| Compound | System | Theory | Remark | Result |
|---|---|---|---|---|
| substitutional Sn at the Ti site 4.6 Å below the Si/Ti-terminated C54-TiSi₂(131) surface | axes a < b < c | rev-vdW-DF2 | this method missed its lab check on pure metals | impurity formation energy E_form for Sn in place of Ti, relative to the elemental solids α-Sn and Ti 4.09 eV |
| single Nb-for-Ni substitution 2.1 Å under the mixed Al–Ni termination of NiAl(110) | - | r2SCAN+rVV10 on rescaled rev-vdW-DF2 geometries | the same calculation in rev-vdW-DF2 missed its lab check on pure metals | ΔE for host + Nb(s) → host with Nb replacing one Ni + Ni(s, ferromagnetic) 2.40 eV; solute segregation energy (zero at the corresponding site 4.2 Å deep, negative where this site is more stable) -0.08 eV |